Computed values

We ran r2SCAN meta-GGA on hexagonal CuCaP (P6$_3$/mmc) (ε = +3% along [0001], all other strain components zero) and found that its lowest zone-center optical phonon frequency (negative if imaginary) is 93.59 1/cm. When CdMnTi2O6 (R3) is calculated with LDA+U, the maximum local spin moment is 4.591 Bohr magnetons. We ran r2SCAN+rVV10 on WMo2 (P-3m1) (+1.2% biaxial strain in the (0001) plane) and found that its V/N is 15.9 Å³/atom. We ran DFT (PBE) on hexagonal Nb$_3$CN$_2$ (P$\bar{6}$m2) (-4.5% (0001) biaxial strain) and found that its V/N is 10.3 Å³/atom. When NiAs-type nickel(II) telluride (P6$_3$/mmc) (-1% (0001) biaxial strain) is calculated with SevenNet-l3i5 (machine-learned potential), the ΔE vs. the undeformed cell is 1.840 meV per atom and the half-trace of the in-plane stress tensor (compression negative) is -1.607 GPa. We ran PBE+D3(BJ) on orthorhombic AlAuOSe (Pmm2) and found that its V/N is 17.2 Å³/atom. We ran DFT (PBE) on W2MoO9 (Cmmm) (at 10 GPa) (remark: doubtful) and found that its reciprocal of the direction-averaged inverse hole effective mass is 1.934 m₀. We ran DFT (PBE) on trigonal PdMn$_5$ (P$\bar{3}$m1) and found that its D(E) averaged from about 0.4 eV below to about 0.4 eV above E$_F$ is 1.345 states/eV per atom. We ran TASK on trigonal GaLuO$_3$ (P3m1) (-2.4% (0001) biaxial strain) and found that its theoretical smallest direct gap is 2.272 eV. We ran MACE-MPA-0 (machine-learned potential) on a sheet of MoReS4 (-1.5% biaxial strain in its plane) and found that its ΔE vs. the undeformed cell is 8.772 meV per atom and its mean normal membrane stress (tension positive) is -3.176 N/m. When cubic silver metaphosphate (Fd$\bar{3}$m) is calculated with DFT (PBE) (remark: without LO-TO splitting), the top zone-centre optical mode is 775 1/cm. We ran DFT-LDA on a two-dimensional (2D) nanosheet of Mo$_3$S$_4$Se$_2$ and found that its electron effective mass m* is 0.51 m₀.